| Compound | Space group | Theory | Result |
|---|---|---|---|
| Na5AuBrCl3 | Cm | PET-MAD-S 1.6 (machine-learned potential) | shear modulus (Hill average) 13.66 GPa; Young's modulus (Hill average) 34.56 GPa; highest zone-centre vibration of the computed cell 204.2 cm⁻¹; energy of mixing from Na5AuCl4 and Na5AuBr4 in the C2/m structure 2.752 meV/atom; Poisson's ratio (Hill average) 0.265; longitudinal speed of sound in a polycrystal 3.494 km/s |
| tetragonal Hg2MgZnSe4 | I-4 | PET-OMat-S (machine-learned potential) | shear modulus (Hill average) 17.39 GPa; Young's modulus (Hill average) 46.21 GPa; highest zone-centre vibration of the computed cell 272.9 cm⁻¹; energy of mixing from HgZnSe2 and HgMgSe2 in the I-42d structure 2.174 meV/atom; Poisson's ratio (Hill average) 0.329; longitudinal speed of sound in a polycrystal 3.367 km/s |
| orthorhombic Cd3Hg2S5 | Imm2 | Stillinger-Weber (force field) | shear modulus (Hill average) 33.81 GPa; Young's modulus (Hill average) 86.23 GPa; highest zone-centre vibration of the computed cell 374.9 cm⁻¹; Poisson's ratio (Hill average) 0.275; longitudinal speed of sound in a polycrystal 4.269 km/s; transverse speed of sound in a polycrystal 2.378 km/s |
| monoclinic Ba5SrO6 | C2/m | SevenNet-0 (machine-learned potential) | shear modulus (Hill average) 32.07 GPa; Young's modulus (Hill average) 83.02 GPa; Poisson's ratio (Hill average) 0.294; longitudinal speed of sound in a polycrystal 4.412 km/s; transverse speed of sound in a polycrystal 2.383 km/s; elastic Debye temperature 285.6 K |
| rhombohedral WTi2VC4 | R3m | PET-OMAD-S (machine-learned potential) | shear modulus (Hill average) 159.3 GPa; Young's modulus (Hill average) 401.2 GPa; elastic constant C11 484.5 GPa; elastic constant C12 152.6 GPa; elastic constant C13 195.9 GPa; elastic constant C33 439.6 GPa |
| orthorhombic AgCu5 | Cmmm | EAM (force field) | shear modulus (Hill average) 46.58 GPa; Young's modulus (Hill average) 126.1 GPa; Poisson's ratio (Hill average) 0.354; longitudinal speed of sound in a polycrystal 4.728 km/s; transverse speed of sound in a polycrystal 2.250 km/s; elastic Debye temperature 322.1 K |
| tetragonal Co3PtNi2 | I4_1/amd | EAM (force field) | shear modulus (Hill average) 62.87 GPa; Young's modulus (Hill average) 169.8 GPa; elastic constant C11 237.1 GPa; elastic constant C12 167.1 GPa; elastic constant C13 168.4 GPa; elastic constant C33 223.2 GPa |
| tetragonal Co3Ni4Al7 | P4mm | PET-OMat-S (machine-learned potential) | shear modulus (Hill average) 76.89 GPa; Young's modulus (Hill average) 199.5 GPa; elastic constant C11 219.7 GPa; elastic constant C12 129.7 GPa; elastic constant C13 143.5 GPa; elastic constant C33 201.7 GPa |
| monoclinic RbTlIn2I4 | P2/m | PET-MAD-S 1.6 (machine-learned potential) | shear modulus (Hill average) 5.25 GPa; Young's modulus (Hill average) 13.97 GPa; Poisson's ratio (Hill average) 0.332; longitudinal speed of sound in a polycrystal 2.084 km/s; transverse speed of sound in a polycrystal 1.045 km/s; elastic Debye temperature 98.57 K |
| orthorhombic Cd4SSe2Te | Amm2 | PET-OMat-S+D3(BJ) (machine-learned potential) | shear modulus (Hill average) 12.07 GPa; Young's modulus (Hill average) 33.39 GPa; Poisson's ratio (Hill average) 0.384 |
| TiSiGe | Pm | PBEsol | shear modulus (Hill average) 99.05 GPa; Young's modulus (Hill average) 237.1 GPa; energy of mixing from TiSi2 and TiGe2 in the Cmcm structure 22.37 meV/atom; Poisson's ratio (Hill average) 0.197; longitudinal speed of sound in a polycrystal 6.872 km/s; transverse speed of sound in a polycrystal 4.221 km/s |
| Cd2HgS2Te | I-4m2 | SevenNet-l3i5 (machine-learned potential) | shear modulus (Hill average) 13.13 GPa; Young's modulus (Hill average) 35.85 GPa; elastic constant C11 67.08 GPa; elastic constant C12 28.69 GPa; elastic constant C13 38.97 GPa; elastic constant C33 51.45 GPa |
| tetragonal MoWFe4Pt6 | I4/mmm | EAM (force field) | shear modulus (Hill average) 49.55 GPa; Young's modulus (Hill average) 137.6 GPa; highest zone-centre vibration of the computed cell 223.5 cm⁻¹; energy of mixing from MoFe2Pt3 and WFe2Pt3 in the P4/mmm structure 0.400 meV/atom; Poisson's ratio (Hill average) 0.388; longitudinal speed of sound in a polycrystal 4.038 km/s |
| orthorhombic Hf3Co2Si2Ge | Cmc2_1 | SevenNet-0 (machine-learned potential) | shear modulus (Hill average) 44.82 GPa; Young's modulus (Hill average) 123.3 GPa; highest zone-centre vibration of the computed cell 377.9 cm⁻¹; energy of mixing from Hf3Co2Si3 and Hf3Co2Ge3 in the Cmcm structure 8.234 meV/atom; Poisson's ratio (Hill average) 0.376; longitudinal speed of sound in a polycrystal 4.643 km/s |
| Mg3Se2S | Cm | r²SCAN | shear modulus (Hill average) 19.00 GPa; Young's modulus (Hill average) 50.95 GPa; Poisson's ratio (Hill average) 0.341; longitudinal speed of sound in a polycrystal 5.197 km/s; transverse speed of sound in a polycrystal 2.551 km/s; elastic Debye temperature 292.0 K |
| monoclinic Hg3Zn3Se3STe2 | Cm | PET-OMat-S (machine-learned potential) | shear modulus (Hill average) 17.78 GPa; Young's modulus (Hill average) 47.06 GPa; highest zone-centre vibration of the computed cell 265.9 cm⁻¹; energy of mixing from Hg3Zn3Se4Te2 and Hg3Zn3S4Te2 in the Cm structure -3.285 meV/atom; Poisson's ratio (Hill average) 0.323; longitudinal speed of sound in a polycrystal 3.253 km/s |
| tetragonal MgGa2 | I4/mmm | PET-OMat-S (machine-learned potential) | shear modulus (Hill average) 4.89 GPa; Young's modulus (Hill average) 14.10 GPa; elastic constant C11 51.71 GPa; elastic constant C12 28.14 GPa; elastic constant C13 40.76 GPa; elastic constant C33 57.95 GPa |
| hexagonal Zr3RhNi2Ga3 | P-62m | MACE-MPA-0 (machine-learned potential) | shear modulus (Hill average) 53.12 GPa; Young's modulus (Hill average) 142.3 GPa; elastic constant C11 244.5 GPa; elastic constant C12 109.4 GPa; elastic constant C13 133.6 GPa; elastic constant C33 143.1 GPa |
| Zr5AlPb2 | I4/mcm | MACE-MPA-0 (machine-learned potential) | shear modulus (Hill average) 46.69 GPa; Young's modulus (Hill average) 120.9 GPa; elastic constant C11 184.1 GPa; elastic constant C12 82.24 GPa; elastic constant C13 54.82 GPa; elastic constant C33 145.1 GPa |
| Ba2SeTe | Pmmn | PET-OMAD-S (machine-learned potential) | shear modulus (Hill average) 18.09 GPa; Young's modulus (Hill average) 46.06 GPa; Poisson's ratio (Hill average) 0.273; longitudinal speed of sound in a polycrystal 3.343 km/s; transverse speed of sound in a polycrystal 1.869 km/s; elastic Debye temperature 183.3 K |
| orthorhombic Cu5Zn6 | Immm | PET-OMAD-S (machine-learned potential) | shear modulus (Hill average) 36.58 GPa; Young's modulus (Hill average) 99.19 GPa; Poisson's ratio (Hill average) 0.356; longitudinal speed of sound in a polycrystal 4.424 km/s; transverse speed of sound in a polycrystal 2.092 km/s; elastic Debye temperature 299.4 K |
| NaLi3O4 | C2/m | SevenNet-l3i5 (machine-learned potential) | shear modulus (Hill average) 27.02 GPa; Young's modulus (Hill average) 68.11 GPa; highest zone-centre vibration of the computed cell 862.6 cm⁻¹; energy of mixing from LiO and NaO in the P63/mmc structure 46.63 meV/atom; Poisson's ratio (Hill average) 0.261; longitudinal speed of sound in a polycrystal 6.182 km/s |
| tetragonal BaCaSc8Ga10 | I4/mmm | PET-OMAD-S (machine-learned potential) | shear modulus (Hill average) 26.39 GPa; Young's modulus (Hill average) 70.01 GPa; highest zone-centre vibration of the computed cell 260.4 cm⁻¹; energy of mixing from CaSc4Ga5 and BaSc4Ga5 in the P4/mmm structure 12.00 meV/atom; Poisson's ratio (Hill average) 0.327; longitudinal speed of sound in a polycrystal 4.446 km/s |
| monoclinic Hf4Zn2In5 | P2/m | PET-OMat-S (machine-learned potential) | shear modulus (Hill average) 48.38 GPa; Young's modulus (Hill average) 123.2 GPa; highest zone-centre vibration of the computed cell 196.7 cm⁻¹; Poisson's ratio (Hill average) 0.274; longitudinal speed of sound in a polycrystal 3.885 km/s; transverse speed of sound in a polycrystal 2.168 km/s |